First-principles data

crystal  system  theory  remark  result
bare Co(0001) slab  reaction [C4H9S]* + Hf(NMe2)4 → NMe2* + [C4H9S]Hf(NMe2)3 (Hf(NMe2)4 = tetrakis(dimethylamido)hafnium) at a full inhibitor layer of butanethiol (bound by BuSH → C4H9S* + ½ H2; 6.1 per nm²), simulation cell cross-section 1.47 nm²  rev-vdW-DF2//r²SCAN+rVV10  not checked against measurements; a surface atom is drawn up, over an unknown barrier; an inhibitor lifts off the surface, over an unknown barrier; from a constrained structure, not a true saddle  transition-state energy (relative to the separated reactants) 4.30 eV; activation barrier (from the adsorbed state) 4.73 eV
HF-assisted hydrolysis of the Si–F bond in Si(OH)F2-F in aqueous solution  associative attack at 1 molar etchant, with 3 more water molecules included explicitly  PBE0-D3(BJ)/SMD//B3LYP-D4  this method missed its lab check  Gibbs energy barrier at 25 °C (largest rise from the reactants or any minimum reached first, even off the path) 55.2 kJ/mol; log10 of the Eyring rate per bond in s⁻¹ (25 °C, 1 mol/L of etchant) 3.1
gas-phase ion-pair formation e⁻ + IrMeCl2 → IrMeCl⁺ + Cl⁻ + e⁻  -  ωB97M-V//ωB97X-D3(BJ)  not checked against measurements  thermochemical threshold energy at 0 K 8.61 eV
amorphous 4:1:1 indium-gallium-zinc oxide  O atom (bonded to 3 In; 2.82 Å from the defect) at an O vacancy holding one H (charge +1; as H on metal; the missing O was bonded to 3 In and 1 Ga; nearest metals In at 2.1 Å, Ga at 2.2 Å, In at 2.3 Å, In at 2.7 Å and Zn at 3.0 Å)  HSE06 on r²SCAN geometries  such values missed their lab check; a learned potential made the glass; the sign means little, as η is near 1  quadrupole coupling C_Q of ¹⁷O 3.40 MHz
monoclinic Ga2O3  point defect Mg_Ga, defect with net charge -1 on a six-coordinate (octahedral) Ga site  r²SCAN  -  distance from Mg to O (the nearest O) 1.99 Å; stretching force constant between Mg and O (the nearest O) 4.9 eV/Å²; distance from Mg to O (the 2nd to 3rd nearest O) 2.03 Å; stretching force constant between Mg and O (the 2nd to 3rd nearest O) 3.9 eV/Å²; distance from Mg to O (the 4th nearest O) 2.08 Å; stretching force constant between Mg and O (the 4th nearest O) 2.5 eV/Å²
splitting of a free PdOCl molecule into neutral PdCl and O fragments  -  ωB97M-V//ωB97X-D3(BJ)  not checked against measurements; unsure, as CCSD(T) disagrees  bond dissociation energy at 0 K 2.20 eV
the aqueous cleavage of the Ge-Si bond of GeH(OH)2-SiH3 (a cluster model of SiGe) by water  3 further explicit waters, in pure water, direct path with no adduct  ωB97M-V/C-PCM//B3LYP-D4  this method missed its lab check  Gibbs energy of the reactant complex relative to the separated reactants (25 °C) 9.6 kJ/mol; Gibbs energy of the first transition state relative to the separated reactants (Ge-O forms, Ge-Si breaks and H transfer, 25 °C) 172.5 kJ/mol; Gibbs energy of the intermediate relative to the separated reactants (with the bond broken and a new group on the center, 25 °C) 170.1 kJ/mol; Gibbs energy of the product complex relative to the separated reactants (25 °C) -10.2 kJ/mol
a-TiO2 slab with 4.1 surface OH per nm²  reaction O-H* + MoCp2H2 → O-MoH2(C5H5)* + CpH (MoCp2H2 = bis(cyclopentadienyl)dihydridomolybdenum), 1.46 nm² periodic slab, gas held at 10 Pa  transition-state theory on rev-vdW-DF2//r²SCAN+rVV10  this method missed its lab check on sticking probabilities; a lower path may exist; one patch of a glass that a learned potential made; with estimated vibrations  log10 of the rate constant of the reaction from the adsorbed state in s⁻¹ (250 °C) -1.6
the reaction HMe-amd* → Me-amd* + H* on CoSi2(111)  HMe-amd: N,N'-dimethylacetamidine, Me-amd: N,N'-dimethylacetamidinate  non-spin-polarized r²SCAN+rVV10//rev-vdW-DF2  the same calculation in rev-vdW-DF2 missed its lab check; these minima needn't be the lowest  forward barrier from the local minimum just before the transition state 0.465 eV; reverse barrier from the local minimum just after the transition state 0.223 eV
wurtzite AlN co-doped with Ca (16.7% of cation sites) and Si (16.7% of cation sites)  (0001) film, +1% biaxial strain, one Al32Ca8Si8N48 SQS  DFT-LDA  not checked against measurements  static permittivity perpendicular to c (at fixed strain) 9.70; static permittivity along c (at fixed strain) 11.11
H⁻ formation from gaseous Ge(O)H by electron-induced ion-pair dissociation, leaving GeO⁺  -  B2GP-PLYP-D3(BJ)//ωB97X-D3(BJ)  not checked against measurements  thermochemical threshold energy at 0 K 10.89 eV
gas-phase reaction InMe3(OH2) → InMe3 + H2O  -  a collision-limit estimate on PBE0-D3(BJ)  not checked against measurements  log10 of an upper bound on the high-pressure rate constant in s⁻¹ (200 °C) 12.4